Crystal & Symmetry & Functional & Bulk modulus [GPa] \\
\hline
trigonal Ba16Ga8TaNb7O48 & #156 & DFT (r2SCAN) & 153 \\
MnFe & Pm-3m & DFT (r2SCAN) & 118 \\
CaCo2SiO6 & C2/m & r²SCAN+rVV10 & 144 \\
orthorhombic Fe5CoB2 & #38 & DFT (r2SCAN) & 211 \\